Computed values

We ran HSE06 ΔSCF on r²SCAN geometries on the P–P complex (P(C)–P(Si)) in 4H-silicon carbide (4H polytype, charge 0, on the C site with 4 Si at 1.88 to 1.90 Å and the Si site with 4 C at 1.88 to 1.89 Å, atom: P with 3 C at 1.81 to 1.82 Å, 1 P at 2.40 Å and 3 Si at 2.54 to 2.55 Å, part of the defect) (remark: such values missed their lab check, which had only other elements) and found that its P 2p XPS chemical shift vs. P on the Si site (q = +1) is -2.10 eV.

When a P-for-Si substitution in beta-silicon nitride (charge -1, atom: P with 3 N at 1.72 to 1.77 Å, part of the defect) is calculated with HSE06 ΔSCF on r²SCAN geometries (remark: such values missed their lab check, which had only other elements), the P 2p XPS chemical shift vs. P on the Si site (q = +1) is -3.43 eV.

We ran r²SCAN ΔSCF on P on Ge's site next to P on Ge's site in diamond-cubic Ge (Fd-3m) (at the measured lattice, charge 0, atom: P with 3 Ge at 2.33 to 2.35 Å and 1 P at 2.91 Å, part of the defect) (remark: such values missed their lab check, which had only other elements; one k-point can split like atoms by about 0.3 eV) and found that its P 2p XPS chemical shift vs. P on the Ge site (q = +1) is -1.36 eV, its initial-state component of the P 2p XPS chemical shift, referenced to phosphorus substituting for germanium in the +1 charge state is -1.36 eV and its final-state relaxation contribution to the P 2p BE shift (reference: P on the Ge sublattice at charge +1) is 0.00 eV.

We ran PBEsol ΔSCF on r²SCAN geometries on a vacancy on the P sublattice in zinc-blende gallium phosphide (charge +1, atom: P with 4 Ga at 2.31 to 2.39 Å, 3.9 Å from the defect) (remark: such values missed their lab check, which had only other elements) and found that its P 2p XPS chemical shift relative to the defect-free host is 0.39 eV.

When the vacancy–H complex (V(P)–H(i)) in cubic indium phosphide (F-43m) (charge +2, atom: P with 4 In at 2.51 to 2.60 Å, 4.2 Å from the defect) is calculated with r²SCAN ΔSCF (remark: such values missed their lab check, which had only other elements; one k-point can split like atoms by about 0.3 eV), the P 2p XPS chemical shift relative to the defect-free host is 0.62 eV, the P 2p BE shift due to initial-state effects, relative to the perfect lattice is 0.65 eV and the ΔEB(P 2p) due to final-state effects (vs. the pristine host) is -0.03 eV.

When a P-for-Al substitution in wurtzite aluminum nitride (charge -2, atom: P with 2 N at 1.84 to 1.85 Å and 2 Al at 2.54 Å, part of the defect) is calculated with HSE06 ΔSCF on r²SCAN geometries (remark: such values missed their lab check, which had only other elements), the P 2p XPS chemical shift vs. P on the Al site (q = +2) is -6.65 eV.

When a P atom (bonded to 4 In at 2.58 to 2.67 Å; 1.8 Å into the InP from the interface) in a stack of HfO2 on the In-terminated (001) face of InP is calculated with r²SCAN ΔSCF on HSE06 geometries (remark: atoms' shifts narrowly missed their lab check; one small model of the interface), the core-level shift (CLS) of P 2p from its mean binding energy at interior sites of the InP is 0.07 eV.

We ran HSE06 ΔSCF on r²SCAN geometries on the P–vacancy complex (P(N)–V(N)) in wurtzite gallium nitride (charge -1, atom: P with 4 Ga at 2.22 to 2.29 Å, part of the defect) (remark: such values missed their lab check, which had only other elements) and found that its P 2p XPS chemical shift vs. P on the Ga site (q = +2) is -6.52 eV.

When the P–H complex (P(Se)–H(i)) in 2H-tungsten diselenide (P63/mmc) (2H polytype, at the measured lattice, charge 0, atom: P with 1 H at 1.41 Å, 3 W at 2.38 Å and 1 Se at 3.05 Å, part of the defect) is calculated with r²SCAN ΔSCF (remark: such values missed their lab check, which had only other elements), the P 2p XPS chemical shift vs. P on the Se site (q = -1) is 1.75 eV, the initial-state component of the P 2p XPS chemical shift, referenced to phosphorus substituting for selenium in the -1 charge state is 1.49 eV and the final-state relaxation contribution to the P 2p BE shift (reference: P on the Se sublattice at charge -1) is 0.26 eV.

When the P–H complex (P(Ge)–H(i)) in zinc-blende SiGe (F-43m) (an ordered alloy, charge 0, atom: P with 3 Si at 2.31 Å, part of the defect) is calculated with PBEsol ΔSCF on r²SCAN geometries (remark: such values missed their lab check, which had only other elements; one k-point can split like atoms by about 0.3 eV), the P 2p XPS chemical shift vs. P on the Ge site (q = +1) is -1.08 eV.

We ran PBEsol ΔSCF on HSE06 geometries on a P atom (bonded to 2 Ga at 2.38 to 2.39 Å and 2 In at 2.52 to 2.53 Å; 6.3 Å into the In0.5Ga0.5P from the interface) in a stack of pseudomorphic In0.5Ga0.5P on GaAs(001) (remark: atoms' shifts narrowly missed their lab check; one small model of the interface; the alloy is an ordered stand-in) and found that its core-level shift (CLS) of P 2p from its mean binding energy at interior sites of the In0.5Ga0.5P is 0.00 eV, its ΔEB(P 2p, initial state) relative to the In0.5Ga0.5P interior mean is 0.00 eV and its final-state contribution to the P 2p core-level shift relative to the mean line inside the In0.5Ga0.5P is 0.00 eV.

We ran r²SCAN ΔSCF on the P–H complex (P(Si)–H(i)) in quartz (silica) (P3221) (charge 0, atom: P with 1 H at 1.40 Å and 4 O at 1.59 to 1.67 Å, part of the defect) (remark: such values missed their lab check, which had only other elements) and found that its P 2p XPS chemical shift vs. P on the Si site (q = +1) is -2.66 eV, its initial-state component of the P 2p XPS chemical shift, referenced to phosphorus substituting for silicon in the +1 charge state is -2.34 eV and its final-state relaxation contribution to the P 2p BE shift (reference: P on the Si sublattice at charge +1) is -0.32 eV.